{"compound": "Ti2Pd2GeSi", "space_group": "R3m, #160", "system": "+2.4% biaxial strain in the (0001) plane, other dimensions held", "method": "PET-OMat-S (machine-learned potential)", "E_strained − E_unstrained [meV atom⁻¹]": 19.35, "mean in-plane stress (negative in compression) [GPa]": 6.927}
{"compound": "TiSnPtSe6", "space_group": "P312, #149", "system": "at 1.5 GPa", "method": "rVV10", "mean atomic volume [Å³/atom]": 24}
{"compound": "AuIn4AlTe8", "space_group": "P-42m, #111", "method": "r²SCAN", "remark": "without LO-TO splitting", "maximum zone-center phonon frequency (no LO-TO splitting) [cm⁻¹]": 309}
{"compound": "GaAl4As5", "space_group": "I-4", "method": "GFN1-xTB (tight binding)", "mean atomic volume [Å³/atom]": 22}